Simulation summary

Q: What does DFT (r2SCAN) give for the PbClI (100) surface (space group #129) (7.1 Å film)?
A: The calculated lowest direct band-gap energy E_dir is 2.869 eV.

Q: What does DFT-LDA give for Zr2FeSi2 (space group #127)?
A: The density of electronic states g(E) within roughly 0.2 eV on either side of the Fermi level is 0.562 states/eV per atom.

Task: estimate the DFT (r2SCAN) result for an Ag atom occupying a Zn lattice site (next to 3 In and 6 Sc) in ScZnIn (space group #157) (1 in 9).
Answer: density of electronic states g(E) within roughly 0.4 eV on either side of the Fermi level 0.589 states/eV per atom

Task: estimate the hybrid DFT (HSE06) result for a neutral As-site vacancy in InB3P2As2 (space group #38) (72-atom cell).
Answer: density of electronic states g(E) within roughly 0.4 eV on either side of the Fermi level 0.068 states/eV per atom

Task: estimate the hybrid DFT (HSE06) result for a neutral O-site vacancy (site 3 of 6) in MgZnSn3O8 (space group #8) (26-atom cell, from the pure elements).
Answer: E_f 3.94 eV

Task: estimate the OFR2 result for a neutral Zn vacancy (site 1 of 5) in Ca2NiZn7 (space group P-4m2) (30-atom cell, from the pure elements) (remark: doubtful: it includes the strain energy of another functional's geometry).
Answer: E_f 0.64 eV

Task: estimate the hybrid DFT (HSE06) result for a neutral S-site vacancy (site 1 of 3) in Cs2Y2S3Te (space group #156) (32-atom cell, from the pure elements) (remark: doubtful: it includes the strain energy of another functional's geometry).
Answer: E_f 5.01 eV

Task: estimate the DFT (PBEsol) result for the LaIrSb (10-10) surface (space group #189) (19.4 Å film).
Answer: density of electronic states g(E) within roughly 0.2 eV on either side of the Fermi level 0.496 states/eV per atom

Q: What does hybrid DFT (HSE06) give for a neutral As-site vacancy (8-fold site) in Sr2Ag4SbAs3 (space group #115) (30-atom cell, from the pure elements) (remark: doubtful: it includes the strain energy of another functional's geometry)?
A: The E_f is 0.12 eV.

Task: estimate the vdW-DF-C09 result for the ScZn2 (10-10) surface (space group #194) (9.0 Å film) (remark: doubtful: it includes the strain energy of another functional's geometry).
Answer: surface energy 1.91 J/m²

Q: What does DFT (r2SCAN) give for the Mn3ReO6 (010) surface (space group #14) (5.2 Å film) (remark: not the ground state)?
A: The E_vac − E_CBM is 4.31 eV.

Task: estimate the DFT (r2SCAN) result for Pb4Sn2S2TeSe3 (space group #38).
Answer: enthalpy of formation -0.51 eV/atom